scalar-relativistic r2SCAN run on isolated neutral Si–Kr atom pair, most stable electronic state found finished: splitting between the two lowest-energy electron configurations found (R = 0.9 Å) = 0.60 eV, splitting between the two lowest-energy electron configurations found (R = 2.8 Å) = 0.78 eV
scalar-relativistic r2SCAN run on an isolated pair of neutral V and W atoms, lowest electronic state found finished: splitting between the two lowest-energy electron configurations found (R = 0.7 Å) = 0.64 eV, splitting between the two lowest-energy electron configurations found (R = 1.6 Å) = 0.17 eV, splitting between the two lowest-energy electron configurations found (R = 1.8 Å) = 0.02 eV, splitting between the two lowest-energy electron configurations found (R = 2 Å) = 0.22 eV
scalar-relativistic r2SCAN run on an isolated pair of neutral Cu and Zr atoms, lowest electronic state found finished: splitting between the two lowest-energy electron configurations found (R = 0.25 Å) = 0.82 eV, splitting between the two lowest-energy electron configurations found (R = 0.35 Å) = 0.37 eV, splitting between the two lowest-energy electron configurations found (R = 0.4 Å) = 0.74 eV, splitting between the two lowest-energy electron configurations found (R = 0.45 Å) = 0.25 eV, splitting between the two lowest-energy electron configurations found (R = 0.5 Å) = 0.72 eV, splitting between the two lowest-energy electron configurations found (R = 0.6 Å) = 0.24 eV
scalar-relativistic r2SCAN run on isolated neutral Cd–La atom pair, most stable electronic state found finished: splitting between the two lowest-energy electron configurations found (R = 0.35 Å) = 0.25 eV, splitting between the two lowest-energy electron configurations found (R = 0.45 Å) = 0.38 eV, splitting between the two lowest-energy electron configurations found (R = 0.5 Å) = 0.37 eV, splitting between the two lowest-energy electron configurations found (R = 0.6 Å) = 0.76 eV, splitting between the two lowest-energy electron configurations found (R = 0.7 Å) = 0.48 eV, splitting between the two lowest-energy electron configurations found (R = 0.8 Å) = 0.37 eV
scalar-relativistic r2SCAN run on isolated neutral H–Li atom pair, most stable electronic state found finished: splitting between the two lowest-energy electron configurations found (R = 0.2 Å) = 0.83 eV, splitting between the two lowest-energy electron configurations found (R = 0.25 Å) = 0.49 eV, splitting between the two lowest-energy electron configurations found (R = 0.45 Å) = 0.29 eV, splitting between the two lowest-energy electron configurations found (R = 0.5 Å) = 0.68 eV
scalar-relativistic r2SCAN run on isolated neutral K–Tc atom pair, most stable electronic state found finished: splitting between the two lowest-energy electron configurations found (R = 2.2 Å) = 0.11 eV, splitting between the two lowest-energy electron configurations found (R = 2.4 Å) = 0.36 eV, splitting between the two lowest-energy electron configurations found (R = 2.6 Å) = 0.26 eV
scalar-relativistic r2SCAN run on isolated neutral F–Re atom pair, most stable electronic state found finished: splitting between the two lowest-energy electron configurations found (R = 0.35 Å) = 0.19 eV, splitting between the two lowest-energy electron configurations found (R = 0.45 Å) = 0.20 eV, splitting between the two lowest-energy electron configurations found (R = 0.5 Å) = 0.59 eV, splitting between the two lowest-energy electron configurations found (R = 0.6 Å) = 0.87 eV, splitting between the two lowest-energy electron configurations found (R = 0.7 Å) = 0.51 eV, splitting between the two lowest-energy electron configurations found (R = 1.3 Å) = 0.27 eV
scalar-relativistic r2SCAN run on isolated neutral Ga–Sn atom pair, most stable electronic state found finished: splitting between the two lowest-energy electron configurations found (R = 0.35 Å) = 0.86 eV, splitting between the two lowest-energy electron configurations found (R = 0.45 Å) = 0.63 eV, splitting between the two lowest-energy electron configurations found (R = 0.5 Å) = 0.79 eV, splitting between the two lowest-energy electron configurations found (R = 1 Å) = 0.34 eV, splitting between the two lowest-energy electron configurations found (R = 1.1 Å) = 0.31 eV, splitting between the two lowest-energy electron configurations found (R = 1.2 Å) = 0.79 eV
scalar-relativistic r2SCAN run on isolated neutral Rh–Re atom pair, most stable electronic state found finished: splitting between the two lowest-energy electron configurations found (R = 1.6 Å) = 0.35 eV, splitting between the two lowest-energy electron configurations found (R = 1.8 Å) = 0.06 eV, splitting between the two lowest-energy electron configurations found (R = 2 Å) = 0.08 eV, splitting between the two lowest-energy electron configurations found (R = 2.2 Å) = 0.29 eV
scalar-relativistic r2SCAN run on isolated neutral He–V atom pair, most stable electronic state found finished: splitting between the two lowest-energy electron configurations found (R = 0.4 Å) = 0.53 eV, splitting between the two lowest-energy electron configurations found (R = 0.45 Å) = 0.29 eV, splitting between the two lowest-energy electron configurations found (R = 0.5 Å) = 0.02 eV, splitting between the two lowest-energy electron configurations found (R = 0.6 Å) = 0.11 eV, splitting between the two lowest-energy electron configurations found (R = 0.7 Å) = 0.47 eV, splitting between the two lowest-energy electron configurations found (R = 0.8 Å) = 0.56 eV
scalar-relativistic r2SCAN run on isolated neutral He–Ba atom pair, most stable electronic state found finished: splitting between the two lowest-energy electron configurations found (R = 0.8 Å) = 0.21 eV, splitting between the two lowest-energy electron configurations found (R = 0.9 Å) = 0.17 eV, splitting between the two lowest-energy electron configurations found (R = 1 Å) = 0.10 eV, splitting between the two lowest-energy electron configurations found (R = 1.1 Å) = 0.04 eV, splitting between the two lowest-energy electron configurations found (R = 1.2 Å) = 0.01 eV, splitting between the two lowest-energy electron configurations found (R = 1.3 Å) = 0.06 eV
scalar-relativistic r2SCAN run on isolated neutral Rb–Mo atom pair, most stable electronic state found finished: splitting between the two lowest-energy electron configurations found (R = 2 Å) = 0.31 eV, splitting between the two lowest-energy electron configurations found (R = 2.2 Å) = 0.55 eV, splitting between the two lowest-energy electron configurations found (R = 2.4 Å) = 0.71 eV, splitting between the two lowest-energy electron configurations found (R = 2.6 Å) = 0.70 eV, splitting between the two lowest-energy electron configurations found (R = 2.8 Å) = 0.61 eV, splitting between the two lowest-energy electron configurations found (R = 3 Å) = 0.55 eV
scalar-relativistic r2SCAN run on an isolated pair of neutral Sc and Zr atoms, lowest electronic state found finished: splitting between the two lowest-energy electron configurations found (R = 0.25 Å) = 0.63 eV, splitting between the two lowest-energy electron configurations found (R = 0.3 Å) = 0.63 eV, splitting between the two lowest-energy electron configurations found (R = 0.35 Å) = 0.19 eV, splitting between the two lowest-energy electron configurations found (R = 0.45 Å) = 0.75 eV, splitting between the two lowest-energy electron configurations found (R = 0.5 Å) = 0.35 eV, splitting between the two lowest-energy electron configurations found (R = 0.8 Å) = 0.68 eV
scalar-relativistic r2SCAN run on an isolated pair of neutral Ar and Y atoms, lowest electronic state found finished: splitting between the two lowest-energy electron configurations found (R = 1.5 Å) = 0.41 eV, splitting between the two lowest-energy electron configurations found (R = 1.6 Å) = 0.32 eV, splitting between the two lowest-energy electron configurations found (R = 1.8 Å) = 0.19 eV, splitting between the two lowest-energy electron configurations found (R = 2 Å) = 0.08 eV, splitting between the two lowest-energy electron configurations found (R = 2.2 Å) = 0.01 eV, splitting between the two lowest-energy electron configurations found (R = 2.4 Å) = 0.09 eV
scalar-relativistic r2SCAN run on isolated neutral Fe–Sn atom pair, most stable electronic state found finished: splitting between the two lowest-energy electron configurations found (R = 1.6 Å) = 0.17 eV, splitting between the two lowest-energy electron configurations found (R = 1.8 Å) = 0.11 eV, splitting between the two lowest-energy electron configurations found (R = 2 Å) = 0.14 eV, splitting between the two lowest-energy electron configurations found (R = 2.2 Å) = 0.11 eV
scalar-relativistic r2SCAN run on isolated neutral Na–Lu atom pair, most stable electronic state found finished: splitting between the two lowest-energy electron configurations found (R = 0.25 Å) = 0.95 eV, splitting between the two lowest-energy electron configurations found (R = 0.6 Å) = 0.98 eV, splitting between the two lowest-energy electron configurations found (R = 0.7 Å) = 0.80 eV, splitting between the two lowest-energy electron configurations found (R = 0.8 Å) = 0.60 eV, splitting between the two lowest-energy electron configurations found (R = 0.9 Å) = 0.68 eV, splitting between the two lowest-energy electron configurations found (R = 1 Å) = 0.67 eV
scalar-relativistic r2SCAN run on isolated neutral Br–Re atom pair, most stable electronic state found finished: splitting between the two lowest-energy electron configurations found (R = 1.8 Å) = 0.80 eV, splitting between the two lowest-energy electron configurations found (R = 2 Å) = 0.74 eV, splitting between the two lowest-energy electron configurations found (R = 2.2 Å) = 0.10 eV
scalar-relativistic r2SCAN run on isolated neutral B–Rb atom pair, most stable electronic state found finished: splitting between the two lowest-energy electron configurations found (R = 0.4 Å) = 0.53 eV, splitting between the two lowest-energy electron configurations found (R = 0.45 Å) = 0.46 eV, splitting between the two lowest-energy electron configurations found (R = 0.5 Å) = 0.50 eV, splitting between the two lowest-energy electron configurations found (R = 0.6 Å) = 0.39 eV, splitting between the two lowest-energy electron configurations found (R = 0.7 Å) = 0.64 eV, splitting between the two lowest-energy electron configurations found (R = 2.2 Å) = 0.78 eV
scalar-relativistic r2SCAN run on an isolated pair of neutral Kr and Sn atoms, lowest electronic state found finished: splitting between the two lowest-energy electron configurations found (R = 0.35 Å) = 0.16 eV, splitting between the two lowest-energy electron configurations found (R = 0.4 Å) = 0.05 eV, splitting between the two lowest-energy electron configurations found (R = 0.45 Å) = 0.77 eV, splitting between the two lowest-energy electron configurations found (R = 0.6 Å) = 0.24 eV, splitting between the two lowest-energy electron configurations found (R = 0.7 Å) = 0.83 eV, splitting between the two lowest-energy electron configurations found (R = 2.8 Å) = 0.99 eV
scalar-relativistic r2SCAN run on isolated neutral Co–Rb atom pair, most stable electronic state found finished: splitting between the two lowest-energy electron configurations found (R = 0.3 Å) = 0.91 eV, splitting between the two lowest-energy electron configurations found (R = 0.4 Å) = 0.55 eV, splitting between the two lowest-energy electron configurations found (R = 0.45 Å) = 0.93 eV, splitting between the two lowest-energy electron configurations found (R = 0.5 Å) = 0.48 eV, splitting between the two lowest-energy electron configurations found (R = 0.6 Å) = 0.49 eV, splitting between the two lowest-energy electron configurations found (R = 1.5 Å) = 0.62 eV
scalar-relativistic r2SCAN run on isolated neutral Hf–Pb atom pair, most stable electronic state found finished: splitting between the two lowest-energy electron configurations found (R = 1.8 Å) = 0.47 eV, splitting between the two lowest-energy electron configurations found (R = 2 Å) = 0.77 eV, splitting between the two lowest-energy electron configurations found (R = 2.2 Å) = 0.38 eV, splitting between the two lowest-energy electron configurations found (R = 2.4 Å) = 0.06 eV
scalar-relativistic r2SCAN run on isolated neutral Nb–Hg atom pair, most stable electronic state found finished: splitting between the two lowest-energy electron configurations found (R = 2 Å) = 0.88 eV, splitting between the two lowest-energy electron configurations found (R = 2.2 Å) = 0.48 eV, splitting between the two lowest-energy electron configurations found (R = 2.4 Å) = 0.24 eV, splitting between the two lowest-energy electron configurations found (R = 2.6 Å) = 0.11 eV, splitting between the two lowest-energy electron configurations found (R = 2.8 Å) = 0.05 eV
scalar-relativistic r2SCAN run on isolated neutral Se–Lu atom pair, most stable electronic state found finished: splitting between the two lowest-energy electron configurations found (R = 1.4 Å) = 0.35 eV, splitting between the two lowest-energy electron configurations found (R = 1.5 Å) = 0.92 eV
scalar-relativistic r2SCAN run on isolated neutral He–Y atom pair, most stable electronic state found finished: splitting between the two lowest-energy electron configurations found (R = 1.3 Å) = 0.19 eV, splitting between the two lowest-energy electron configurations found (R = 1.4 Å) = 0.23 eV, splitting between the two lowest-energy electron configurations found (R = 1.5 Å) = 0.27 eV, splitting between the two lowest-energy electron configurations found (R = 1.6 Å) = 0.29 eV, splitting between the two lowest-energy electron configurations found (R = 1.8 Å) = 0.35 eV, splitting between the two lowest-energy electron configurations found (R = 2 Å) = 0.37 eV
scalar-relativistic r2SCAN run on isolated neutral Li–Te atom pair, most stable electronic state found finished: splitting between the two lowest-energy electron configurations found (R = 1.6 Å) = 0.82 eV, splitting between the two lowest-energy electron configurations found (R = 1.8 Å) = 0.12 eV, splitting between the two lowest-energy electron configurations found (R = 2 Å) = 0.31 eV
scalar-relativistic r2SCAN run on an isolated pair of neutral H and Fe atoms, lowest electronic state found finished: splitting between the two lowest-energy electron configurations found (R = 0.05 Å) = 0.11 eV, splitting between the two lowest-energy electron configurations found (R = 0.07 Å) = 0.19 eV, splitting between the two lowest-energy electron configurations found (R = 0.1 Å) = 0.13 eV, splitting between the two lowest-energy electron configurations found (R = 0.125 Å) = 0.14 eV, splitting between the two lowest-energy electron configurations found (R = 0.15 Å) = 0.35 eV, splitting between the two lowest-energy electron configurations found (R = 0.2 Å) = 0.55 eV
scalar-relativistic r2SCAN run on isolated neutral C–V atom pair, most stable electronic state found finished: splitting between the two lowest-energy electron configurations found (R = 0.8 Å) = 0.52 eV, splitting between the two lowest-energy electron configurations found (R = 0.9 Å) = 0.01 eV, splitting between the two lowest-energy electron configurations found (R = 1 Å) = 0.80 eV, splitting between the two lowest-energy electron configurations found (R = 1.1 Å) = 0.71 eV, splitting between the two lowest-energy electron configurations found (R = 1.2 Å) = 0.62 eV, splitting between the two lowest-energy electron configurations found (R = 1.3 Å) = 0.81 eV
scalar-relativistic r2SCAN run on isolated neutral Na–P atom pair, most stable electronic state found finished: splitting between the two lowest-energy electron configurations found (R = 0.8 Å) = 0.63 eV, splitting between the two lowest-energy electron configurations found (R = 0.9 Å) = 0.68 eV, splitting between the two lowest-energy electron configurations found (R = 1 Å) = 0.81 eV, splitting between the two lowest-energy electron configurations found (R = 1.1 Å) = 0.93 eV, splitting between the two lowest-energy electron configurations found (R = 1.2 Å) = 0.96 eV, splitting between the two lowest-energy electron configurations found (R = 1.3 Å) = 0.86 eV
scalar-relativistic r2SCAN run on isolated neutral P–Rh atom pair, most stable electronic state found finished: splitting between the two lowest-energy electron configurations found (R = 0.25 Å) = 0.02 eV, splitting between the two lowest-energy electron configurations found (R = 0.3 Å) = 0.24 eV, splitting between the two lowest-energy electron configurations found (R = 0.35 Å) = 0.40 eV, splitting between the two lowest-energy electron configurations found (R = 0.4 Å) = 0.61 eV, splitting between the two lowest-energy electron configurations found (R = 0.45 Å) = 0.15 eV, splitting between the two lowest-energy electron configurations found (R = 0.5 Å) = 0.79 eV
scalar-relativistic r2SCAN run on isolated neutral B–Ta atom pair, most stable electronic state found finished: splitting between the two lowest-energy electron configurations found (R = 1.8 Å) = 0.03 eV
scalar-relativistic r2SCAN run on an isolated pair of neutral Kr and La atoms, lowest electronic state found finished: splitting between the two lowest-energy electron configurations found (R = 1.8 Å) = 0.25 eV, splitting between the two lowest-energy electron configurations found (R = 2 Å) = 0.25 eV, splitting between the two lowest-energy electron configurations found (R = 2.2 Å) = 0.03 eV, splitting between the two lowest-energy electron configurations found (R = 2.4 Å) = 0.08 eV, splitting between the two lowest-energy electron configurations found (R = 2.6 Å) = 0.04 eV, splitting between the two lowest-energy electron configurations found (R = 2.8 Å) = 0.02 eV
scalar-relativistic r2SCAN run on an isolated pair of neutral Fe and Hg atoms, lowest electronic state found finished: splitting between the two lowest-energy electron configurations found (R = 1.1 Å) = 0.30 eV, splitting between the two lowest-energy electron configurations found (R = 1.2 Å) = 0.46 eV, splitting between the two lowest-energy electron configurations found (R = 1.3 Å) = 0.25 eV, splitting between the two lowest-energy electron configurations found (R = 1.4 Å) = 0.01 eV, splitting between the two lowest-energy electron configurations found (R = 1.5 Å) = 0.01 eV, splitting between the two lowest-energy electron configurations found (R = 1.6 Å) = 0.04 eV